Calculated properties

formula  space group  system  method  remark  result
Al_Si defect 0.4 Å beneath the Sc-terminated (010) surface of ScSi  -  axes c < a < b  RPBE on rescaled rev-vdW-DF2 geometries  the same calculation in rev-vdW-DF2 missed its lab check on pure metals; run without spin, though it may be magnetic; reference state: run without spin, though it may be magnetic  energy of the impurity at this site relative to the same kind of site 5.4 Å deep (negative means more stable here) -0.23 eV
InP  F-43m  Y on In's site at the coherent twin boundary on (111), a rotation twin, charge 0  HSE06 on r²SCAN geometries (VASP)  not checked against measurements  ΔE$_{seg}$ (site adjacent to the fault plane, nearest position, negative = segregation favored) -0.042 eV; minimum segregation energy among sites near the fault, negative if attractive -0.049 eV
hexagonal aluminum nitride  P6$_{3}$mc, #186  interstitial hydrogen at a prismatic stacking fault lying in the (11-20) plane, R = 1/2[1-101], q = +1  r2SCAN  not checked against measurements  ΔE$_{seg}$, most favourable site in the fault, negative values favouring segregation -0.764 eV
Pt  Fm-3m  Mo on Pt's site at the intrinsic stacking fault on (111)  PBEsol on r²SCAN geometries  not checked against measurements  ΔE$_{seg}$ (site adjacent to the fault plane, nearest position, negative = segregation favored) -0.068 eV
cubic copper  Fm-3m, #225  Li solute atom at an Cu lattice site, coherent TB on (111),  PBEsol on r²SCAN geometries  not checked against measurements  ΔE$_{seg}$ (site adjacent to the fault plane, nearest position, negative = segregation favored) -0.013 eV
cubic iridium  Fm-3m, #225  zinc replacing iridium at the intrinsic stacking fault on the (111) plane  r2SCAN  not checked against measurements  ΔE$_{seg}$ (site adjacent to the fault plane, nearest position, negative = segregation favored) -0.328 eV
cubic rhodium  Fm-3m, #225  V solute atom at an Rh lattice site, coherent TB on (111),  r2SCAN  not checked against measurements  ΔE$_{seg}$ (site adjacent to the fault plane, nearest position, negative = segregation favored) -0.064 eV; minimum segregation energy among sites near the fault, negative if attractive -0.106 eV
Br in place of one Si atom 2.6 Å below the Si-terminated MnP-type RhSi(011) surface  -  axes b < a < c  BEEF-vdW on rescaled rev-vdW-DF2 geometries  the same calculation in rev-vdW-DF2 missed its lab check on pure metals; reference state: a whole plane shifted sideways, so it may depend on the slab's size  energy of the impurity at this site relative to the same kind of site 4.2 Å deep (negative means more stable here) 0.55 eV
cubic ruthenium aluminide  Pm-3m, #221  Ru-site Mg at the (110) generalized stacking fault, at the energy maximum along the [001] slip path,  r2SCAN  not checked against measurements; this method probably overstates the magnetism; the straight path's top, though a path that relaxes sideways is lower  ΔE$_{seg}$ (site adjacent to the fault plane, nearest position, negative = segregation favored) -0.192 eV
hexagonal gallium nitride  P6$_{3}$mc, #186  Si solute atom at an Ga lattice site near the I2 SF on (0001), net charge +1 e  r2SCAN  not checked against measurements  dopant segregation energy at the site closest to the fault plane, taken from the side of the polar fault with the lower dopant energy, negative values meaning segregation is favored 0.092 eV; dopant segregation energy at the most favorable site near the fault, taken from the side of the polar fault with the lower dopant energy, negative values meaning segregation is favored 0.002 eV
InN  P63mc  C on In's site at the I1 stacking fault on (0001), charge +1  HSE06 on r²SCAN geometries  not checked against measurements  dopant segregation energy at the site closest to the fault plane, taken from the side of the polar fault with the lower dopant energy, negative values meaning segregation is favored 0.223 eV; dopant segregation energy at the most favorable site near the fault, taken from the side of the polar fault with the lower dopant energy, negative values meaning segregation is favored -0.006 eV
Ru  Fm-3m  W on Ru's site at the coherent twin boundary on (111)  r2SCAN  not checked against measurements; the reference site may not be converged  ΔE$_{seg}$ (site adjacent to the fault plane, nearest position, negative = segregation favored) -0.037 eV; minimum segregation energy among sites near the fault, negative if attractive -0.046 eV
Ag  Fm-3m  interstitial N at the intrinsic stacking fault on (111)  RPBE on rescaled r²SCAN geometries (VASP)  not checked against measurements  ΔE$_{seg}$, most favourable site in the fault, negative values favouring segregation -0.152 eV
cubic indium antimonide  F-43m, #216  Sb vacancy at the intrinsic stacking fault on (111), net charge +1 e  r²SCAN (VASP)  not checked against measurements; the reference site may not be converged; uncertain by about 0.005 eV from the potential step across the fault  dopant segregation energy at the site closest to the fault plane, taken from the side of the polar fault with the lower dopant energy, negative values meaning segregation is favored -0.049 eV
cubic silicon  Fd-3m, #227  Na interstitial at the (111) intrinsic stacking fault, net charge +1 e  PBEsol on rescaled r²SCAN geometries (VASP)  not checked against measurements  ΔE$_{seg}$, most favourable site in the fault, negative values favouring segregation -0.702 eV
cubic germanium  Fd-3m, #227  O interstitial at the (111) intrinsic stacking fault, net charge 0 e  HSE06 on r²SCAN geometries (VASP)  not checked against measurements  ΔE$_{seg}$, most favourable site in the fault, negative values favouring segregation -0.094 eV
cubic gallium phosphide  F-43m, #216  tin replacing phosphorus at the intrinsic stacking fault on the (111) plane, net charge -1 e  PBEsol on rescaled r²SCAN geometries (VASP)  not checked against measurements; uncertain by about 0.005 eV from the potential step across the fault  dopant segregation energy at the site closest to the fault plane, taken from the side of the polar fault with the lower dopant energy, negative values meaning segregation is favored -0.035 eV
hexagonal hafnium  P6$_{3}$/mmc, #194  Zn solute atom at an Hf lattice site near the I2 SF on (0001)  PBEsol on r²SCAN geometries  not checked against measurements  ΔE$_{seg}$ (site adjacent to the fault plane, nearest position, negative = segregation favored) -0.183 eV
cubic indium arsenide  F-43m, #216  tellurium replacing arsenic at the intrinsic stacking fault on the (111) plane, net charge +1 e  PBEsol on rescaled r²SCAN geometries (VASP)  not checked against measurements; uncertain by about 0.005 eV from the potential step across the fault  dopant segregation energy at the site closest to the fault plane, taken from the side of the polar fault with the lower dopant energy, negative values meaning segregation is favored -0.005 eV; dopant segregation energy at the most favorable site near the fault, taken from the side of the polar fault with the lower dopant energy, negative values meaning segregation is favored -0.009 eV
CoSi(100) slab with one Ag atom substituted at the Si site 0.6 Å below its Co/Si-terminated surface  -  Ag moves off-site on relaxation  RPBE on rescaled rev-vdW-DF2 geometries  the same calculation in rev-vdW-DF2 missed its lab check on pure metals  energy of the impurity at this site relative to the same kind of site 4.4 Å deep (negative means more stable here) -1.20 eV
hexagonal silicon carbide  P6$_{3}$mc, #186  zirconium occupying the silicon site at a single Shockley fault with (4,2) stacking on the (0001) plane, 6H polytype, Zhdanov notation read towards the Si face, charge state 0  r2SCAN  not checked against measurements  ΔE$_{seg}$ (site adjacent to the fault plane, nearest position, negative = segregation favored) 0.204 eV; minimum segregation energy among sites near the fault, negative if attractive -0.012 eV
hexagonal cadmium sulfide  P6$_{3}$mc, #186  Ga solute atom at an Cd lattice site near the I2 SF on (0001), net charge +1 e  r2SCAN  not checked against measurements  dopant segregation energy at the site closest to the fault plane, taken from the side of the polar fault with the lower dopant energy, negative values meaning segregation is favored 0.038 eV; dopant segregation energy at the most favorable site near the fault, taken from the side of the polar fault with the lower dopant energy, negative values meaning segregation is favored 0.001 eV
cubic carbon  Fd-3m, #227  Al solute atom at an C lattice site, coherent TB on (111),, net charge -1 e  PBEsol on r²SCAN geometries  not checked against measurements  ΔE$_{seg}$ (site adjacent to the fault plane, nearest position, negative = segregation favored) -0.262 eV; minimum segregation energy among sites near the fault, negative if attractive -0.324 eV
single Ru_Al defect in the first atomic layer of CoAl(110) (Al/Co termination)  -  -  rev-vdW-DF2  this method missed its lab check on pure metals; magnetic, but relaxed without spin; reference state: magnetic, but relaxed without spin  energy of the impurity at this site relative to the same kind of site 4.1 Å deep (negative means more stable here) -0.47 eV